With MACE-MPA-0 (machine-learned potential), we obtain for F6HgV (R-3) a volume of 16.2 Å³ per atom.